Computed values

tetragonal AgO by DFT-r2SCAN → single-crystal elastic constant C11 110 GPa, single-crystal elastic constant C12 81.5 GPa, single-crystal elastic constant C13 67.1 GPa, single-crystal elastic constant C33 97.4 GPa, single-crystal elastic constant C44 36.0 GPa, single-crystal elastic constant C66 16.8 GPa
Ca$_5$YGa$_6$ (Immm) by DFT-r2SCAN → single-crystal elastic constant C11 86.1 GPa, single-crystal elastic constant C12 47.6 GPa, single-crystal elastic constant C13 -2.7 GPa, single-crystal elastic constant C22 55.2 GPa, single-crystal elastic constant C23 43.0 GPa, single-crystal elastic constant C33 96.3 GPa
Ca$_3$Pt$_7$Si$_4$ (C2/m) by DFT-r2SCAN → single-crystal elastic constant C44 64.1 GPa, single-crystal elastic constant C55 64.3 GPa, single-crystal elastic constant C66 74.0 GPa, single-crystal elastic constant C15 -1.3 GPa, single-crystal elastic constant C25 11.0 GPa, single-crystal elastic constant C35 19.8 GPa
delta-Y$_2$S$_3$ (P2$_1$/m) by DFT-r2SCAN → single-crystal elastic constant C44 39.4 GPa, single-crystal elastic constant C55 35.1 GPa, single-crystal elastic constant C66 24.6 GPa, single-crystal elastic constant C15 -0.2 GPa, single-crystal elastic constant C25 -0.7 GPa, single-crystal elastic constant C35 1.3 GPa
CaSn(PO4)2 (P-3) by DFT-r2SCAN → single-crystal elastic constant C15 6.3 GPa
TiW$_3$ (Immm) by DFT-r2SCAN → single-crystal elastic constant C11 406 GPa, single-crystal elastic constant C12 199 GPa, single-crystal elastic constant C13 185 GPa, single-crystal elastic constant C22 373 GPa, single-crystal elastic constant C23 201 GPa, single-crystal elastic constant C33 357 GPa
C$_8$H$_7$NO$_4$S (P-1) by r²SCAN+rVV10 → single-crystal elastic constant C45 -3.4 GPa, single-crystal elastic constant C46 4.2 GPa, single-crystal elastic constant C56 0.1 GPa
La$_3$Al$_3$Si (Imm2) by DFT-r2SCAN → single-crystal elastic constant C44 34.1 GPa, single-crystal elastic constant C55 34.1 GPa, single-crystal elastic constant C66 48.0 GPa
Sr$_2$YCu$_2$CoO$_7$ (Ima2) by r²SCAN+U → single-crystal elastic constant C44 67.2 GPa, single-crystal elastic constant C55 49.6 GPa, single-crystal elastic constant C66 51.0 GPa
Hf$_2$CuAg$_3$ (P4mm) by DFT-r2SCAN → single-crystal elastic constant C11 149 GPa, single-crystal elastic constant C12 143 GPa, single-crystal elastic constant C13 109 GPa, single-crystal elastic constant C33 187 GPa, single-crystal elastic constant C44 60.9 GPa, single-crystal elastic constant C66 105 GPa
La$_8$CoRh$_2$ (C2/m) by DFT-r2SCAN → single-crystal elastic constant C46 -0.6 GPa
Sc$_2$Zn$_5$Al (Amm2) by DFT-r2SCAN → single-crystal elastic constant C11 171 GPa, single-crystal elastic constant C12 71.5 GPa, single-crystal elastic constant C13 46.9 GPa, single-crystal elastic constant C22 86.2 GPa, single-crystal elastic constant C23 88.4 GPa, single-crystal elastic constant C33 128 GPa